Crystal & Space group & Functional & Result & measured \\
\hline
potassium metathiosilicate (K2SiS3) & C2/m, #12 & r2SCAN+rVV10 & electron effective mass m_e* along the b direction 0.64 mₑ; electron effective mass at 20° from [101] 0.65 mₑ; electron effective mass at 2° from [10−1] 2.7 mₑ & - \\
CaPd2Ga3 & P6/mmm, #191 & r2SCAN & unscreened free-electron (Drude) plasma energy 5.80 eV; lowest bare plasma energy over all polarisations 5.73 eV; energy of the lowest plasmon mode 13.03 eV; plasmonic quality factor −ε_1/ε_2 at 633 nm 0.87; solar absorptivity of the opaque material 32 %; visible light transmission (VLT) through a 10 nm film 44 % & - \\
Sr2Rh2Al & Immm & r2SCAN & unscreened free-electron (Drude) plasma energy 4.49 eV; lowest bare plasma energy over all polarisations 3.24 eV; energy of the lowest plasmon mode 6.87 eV; solar absorptivity of the opaque material 47 %; visible light transmission (VLT) through a 10 nm film 38 %; spectral width of the hyperbolic regime 0.13 eV & - \\
CdZnS2 & I-42d, #122 & r2SCAN & hydrostatic pressure coefficient of the energy gap 44.2 meV/GPa; theoretical band gap volume deformation potential -3.05 eV; theoretical hydrostatic deformation potential of the lowest direct gap (dE/d ln V) -3.05 eV; bulk modulus −V(∂P/∂V) 68.9 GPa & Cd0.5Zn0.5S (alloy): pressure slope of the gap 53 meV/GPa \\
Sc5Ag4Au & P4/mmm, #123 & r2SCAN & unscreened free-electron (Drude) plasma energy 5.11 eV; lowest bare plasma energy over all polarisations 4.71 eV; energy of the lowest plasmon mode 11.12 eV; plasmonic quality factor −ε_1/ε_2 at 633 nm 0.38; solar absorptivity of the opaque material 41 %; visible light transmission (VLT) through a 10 nm film 54 % & - \\
RbTl2NpF8 & I-4m2, #119 & r2SCAN shifted to the HSE06 gap & refractive index n (λ → ∞) 1.75; high-frequency dielectric constant 3.05; index of refraction at 589 nm 1.85; optical anisotropy Δn in the long-wavelength limit 0.026; birefringence (λ = 589 nm) 0.054; direct absorption onset at α = 1 μm⁻¹ 2.30 eV & - \\
PtTiS4 & P2/m, #10 & r2SCAN & r2SCAN gap without SOC 0.67 eV & - \\
Cs2Ce2Se5 & Cmce, #64 & r2SCAN+rVV10 & NN Ce–Se separation 2.85 Å; NN Cs–Se separation 3.57 Å & - \\